We ran rev-vdW-DF2 on MoI4* → MoI3* + I* on Mo(110) already carrying 10.7 × 10¹⁴ H adatoms/cm² (in-plane cell area 1.12 nm²) (remark: this method missed its lab check on clean surfaces' barriers; the barrier may be too high, as the path starts above the reactants' lowest state; any barrier to entering the layer is left out) and found that its transition-state energy referenced to the vapor-phase reactant is -4.91 eV. We ran rev-vdW-DF2 on the reaction Ru(cymene)(tmm)* → Ru(CH2C(CH)CH2)(cymene)* + H* on Ru(0001) precovered with 1.9 tmm per nm² (1.59 nm² cell, cymene: p-cymene, tmm: trimethylenemethane) (remark: this method missed its lab check on clean surfaces' barriers; the barrier may be too low, as DFT didn't follow the whole path; any barrier to entering the layer is left out) and found that its transition-state energy referenced to the vapor-phase reactant is -0.61 eV.